First-principles data

We ran harmonic transition-state theory on optB88-vdW//rev-vdW-DF2 on the dissociation of adsorbed Ru(PF3) into adsorbed Ru and adsorbed PF3 on the Ru(0001) surface at an initial phosphorus coverage of 5.9 atoms/nm² (1.02 nm² surface supercell) (remark: the same calculation in rev-vdW-DF2 missed its lab check on clean surfaces' barriers; the surface itself rearranges; the barrier may be too low, as DFT didn't follow the whole path) and found that its 200 °C forward rate constant, log10(k/s⁻¹) is -0.4, its 300 °C forward rate constant, log10(k/s⁻¹) is 2.1 and its 400 °C forward rate constant, log10(k/s⁻¹) is 3.9. When the elementary step CO2* → CO* + O* on C-covered Mo(110) with 5.3 preadsorbed C atoms per nm² (1.12 nm² surface supercell) is calculated with harmonic transition-state theory on optB88-vdW//rev-vdW-DF2 (remark: the same calculation in rev-vdW-DF2 missed its lab check on clean surfaces' barriers; the surface itself rearranges; the layer has a lower arrangement that the search missed), the 200 °C forward rate constant, log10(k/s⁻¹) is 8.2, the 300 °C forward rate constant, log10(k/s⁻¹) is 9.2 and the 400 °C forward rate constant, log10(k/s⁻¹) is 9.8.